TaLaBa2O6 in C2/m, +0.5% uniaxial strain along [100] by CHGNet 0.3.0 (machine-learned potential) => strain energy 0.137 meV atom⁻¹, longitudinal stress in uniaxial tension (+) or compression (−) 0.528 GPa
Pt2HfS3Se3 in P3m1 by r2SCAN+D3(BJ) => V/N 21.0 Å^3/atom
Au4PtSc5 in P4/mmm by HSE06 hybrid DFT => calculated band-gap energy 0.00 eV
GaEr3O in Pm-3m by r2SCAN meta-GGA => formation energy -1.80 eV per atom
Ni4Pt4RuFe in P4mm, +1.5% biaxial strain in the (110) plane, other dimensions held by DFT (PBEsol) => magnetic moment 0.64 μB per atom
Al4As3Sb in P-4m2 by DFT (PBEsol) => electron band mass 0.20 m_e
Co4Ga3Al in R-3m by DFT (PBEsol) => wavenumber of the lowest-lying optical phonon at the Brillouin zone centre (negative if imaginary) 137.1 1/cm
zincblende SiGe in F-43m by HSE06 hybrid DFT => V/N 21.3 Å^3/atom
Y3PdIn5 in P-62m by r2SCAN meta-GGA => V/N 24.0 Å^3/atom
TiV2Si2C5 in P3m1, -0.5% biaxial strain in the (0001) plane by DFT-LDA (remark: doubtful: the average over energy may be far from the value at the Fermi level itself, and can even change the other way) => mean density of states in a window of roughly ±0.2 eV centred on EF 0.466 states/eV per atom
NdLa3Te4Cl4 in Pmm2 by B3PW91 (remark: doubtful: it includes the strain energy of another functional's geometry) => energy difference ΔE with respect to the I4mm ordered configuration -0.315 meV atom⁻¹
HgCd3STe3 in R3m, on the lattice of Pb3HgSTe3 by DFT (PBEsol) => mean nearest-neighbor separation 2.809 Å, average nearest-neighbor distance at the 6-coordinate Cd site 3.133 Å